{"compound": "In4N2PAs", "space_group": "#156", "method": "MACE-MPA-0 (machine-learned potential)", "formation energy [eV/atom]": 0.06}
{"compound": "Ta2WS2Se4", "space_group": "#156", "method": "r2SCAN+D3(BJ)", "formation energy [eV/atom]": -0.88}
{"compound": "Mn2Ni3Ge", "space_group": "#194", "method": "DFT-HSE06", "formation energy [eV/atom]": -0.36}
{"compound": "Mo4VN4", "space_group": "I4/m", "method": "DFT-PBEsol", "formation energy [eV/atom]": -0.54}
{"compound": "MgCd3S2Se2", "space_group": "R-3m", "method": "SevenNet-l3i5 (machine-learned potential)", "formation energy [eV/atom]": -0.69}
{"compound": "As5P3", "space_group": "#1", "system": "P1 order with 42% unlike pairs", "method": "MS2", "remark": "doubtful: it includes the strain energy of another functional's geometry", "formation energy [eV/atom]": 0.04}
{"compound": "rhombohedral BaBiO3", "space_group": "R-3", "method": "RPA@r2SCAN", "formation energy [eV/atom]": -2.01}
{"compound": "C14N2H6SeO", "space_group": "#1", "method": "rVV10", "formation energy [eV/atom]": -0.05}
{"compound": "tetragonal Cu2CdGeSe4", "method": "PBEsol+D3(BJ)", "formation energy [eV/atom]": -0.25}
{"compound": "SbBPAs", "space_group": "R3m", "method": "r2SCAN-L", "remark": "doubtful: it includes the strain energy of another functional's geometry", "formation energy [eV/atom]": 0.02}
{"compound": "TaNbCo2Si4", "space_group": "P-4m2", "method": "DFT (LDA)", "remark": "doubtful: it includes the strain energy of another functional's geometry", "formation energy [eV/atom]": -0.37}
{"compound": "TaPtNi2Al4", "space_group": "#160", "method": "DFT-HSE06", "formation energy [eV/atom]": -0.60}
{"compound": "SrMg5Pb2O", "space_group": "#8", "method": "DFT (LDA)", "remark": "doubtful: it includes the strain energy of another functional's geometry", "formation energy [eV/atom]": -0.71}
{"compound": "TiMoTaC3", "space_group": "#12", "method": "MS-PBEl", "remark": "doubtful: it includes the strain energy of another functional's geometry", "formation energy [eV/atom]": -0.48}
{"compound": "Pd2AsTe", "space_group": "#187", "method": "DFT-r2SCAN", "formation energy [eV/atom]": -0.30}
{"compound": "Nb2AlGa", "space_group": "#13", "method": "DFT-PBEsol", "formation energy [eV/atom]": -0.28}
{"compound": "Mn3Fe3Ga2", "space_group": "#47", "method": "MACE-MPA-0 (machine-learned potential)", "formation energy [eV/atom]": -0.08}
{"compound": "Zr2Ta2C3", "space_group": "C2/m", "method": "DFT-r2SCAN", "formation energy [eV/atom]": -0.90}
{"compound": "delta-MoN", "space_group": "P63mc", "method": "PET-OMat-S (machine-learned potential)", "formation energy [eV/atom]": -0.49, "experiment": "MoN (phase not stated): formation enthalpy -17 kcal/mol"}
{"compound": "IrCu8", "space_group": "#139", "method": "DFT (LDA)", "remark": "doubtful: it includes the strain energy of another functional's geometry", "formation energy [eV/atom]": 0.08}
{"compound": "FeNi2", "space_group": "#164", "method": "MACE-MPA-0 (machine-learned potential)", "formation energy [eV/atom]": -0.02}
{"compound": "YCu2P2Te2O4", "space_group": "I4/mmm", "method": "rev-vdW-DF2", "formation energy [eV/atom]": -1.24}
{"compound": "In2Fe2SbTe3", "space_group": "#44", "method": "DFT-r2SCAN", "remark": "doubtful: it includes the strain energy of another functional's geometry", "formation energy [eV/atom]": 0.09}
{"compound": "SnGe12C3", "space_group": "#6", "method": "DFT-PBEsol", "formation energy [eV/atom]": 0.44}